Simulation summary

Q: What does DD-RSH-CAM give for fluorine substituting for sulfur in wurtzite cadmium(II) sulfide (remark: this method missed its lab check)?
A: The highest stable charge is 1 e and the lowest stable charge is -1 e.

Q: What does r²SCAN+rVV10 give for (Ba, H) co-doped anatase TiO2 (1 Ba_Ti + 2 H_i in 16 f.u.) (most favorable arrangement found, C2 symmetry, no external stress, a ≤ b in the ideal anatase frame) (remark: not checked against measurements; includes local shifts around the defects)?
A: The mean polar displacement of Ti along a is 0.024 Å, the mean polar displacement of Ti along b is 0.024 Å, the mean polar displacement of Ti along c is 0.000 Å and the ionic polarization from formal charges is 2.5 μC/cm².

Task: estimate the LAK on r²SCAN geometries result for an O atom (bonded to 1 In and 2 Zn; 2.81 Å from the defect) at an O vacancy (charge 0; the missing O was bonded to 2 Ga and 1 Zn; nearest metals Ga at 1.7 Å, Ga at 1.8 Å, Zn at 1.9 Å, Zn at 2.9 Å and Zn at 3.6 Å) in low-density amorphous InGaZnO4 (5.24 g/cm³) (remark: such values missed their lab check; a learned potential made the glass).
Answer: quadrupole coupling C_Q of ¹⁷O 4.37 MHz

Task: estimate the transition-state theory on optB88-vdW//r²SCAN+rVV10 result for the reaction [C4H9N]H* + HfCl4 → [C4H9N]HfCl3* + HCl at a full inhibitor layer of butylamine (bound by BuNH2 → C4H10N* + ½ H2; 2.5 per nm²) on Ru(0001) (clean surface) (1.57 nm² slab cell, gas phase at 10 Pa) (remark: not checked against measurements; from a constrained structure, not a true saddle; the products lie above the transition state; with estimated vibrations).
Answer: log10 of the rate constant of the reaction from the adsorbed state in s⁻¹ (250 °C) -2.9

Q: What does a collision-limit estimate on ωB97M-V//PBE0-D3(BJ) give for the gas-phase reaction ZnMe2(NMe3) → ZnMe2 + NMe3 (remark: not checked against measurements; at the collision or kT/h limit)?
A: The log10 of an upper bound on the high-pressure rate constant in s⁻¹ (300 °C) is 13.1.

Q: What does DD-r²SCAN give for C on O's site next to Ti on Hf's site in HfO2 (space group Pca21) (in its lowest form at each charge) (remark: its two charges lie on unlike sites or axes; not checked against measurements)?
A: The transition level above valence band (+2/-2) is 3.71 eV, the pressure coefficient of the transition level's height above the valence band (+2/-2) is 7 meV/GPa and the pressure coefficient of the transition level's depth below the conduction band (+2/-2) is 4 meV/GPa.

Q: What does r²SCAN+rVV10 give for the reaction Si-O + H2O → Si-OH + H-O of one molecule with one Si-O bond in glassy SiO_x at x = 1.5 (Si44O66 structural model) (single 1.65 Å Si-O bond singled out for a low TS, attacked Si center bearing 3 O and 1 Si, outgoing O attached to 2 Si with its other bond 121° from the one that breaks) (remark: the glass is a bond-switching model)?
A: The zero-point correction to the energy of the molecule beside the bond before it reacts (relative to the free gas and the empty glass) is 0.10 eV and the zero-point correction to the reaction energy (from the free gas and the empty glass) is 0.11 eV.

Q: What does RPBE//r²SCAN+rVV10 give for the reaction SnH3* → SnH* + H2(g) (elimination from an adsorbed fragment; the group's H leaves with one of its own H atoms) at two bonded surface atoms (Ge-SnH3 and Ge-H) on H-covered Ge(110) surface, apart from the reacting sites (surface supercell of 1.36 nm²) (remark: not checked against measurements; a higher saddle may lie on the way; the surface rearranged as it relaxed)?
A: The activation barrier is 1.36 eV and the reverse barrier (from the adsorbed products) is 1.19 eV.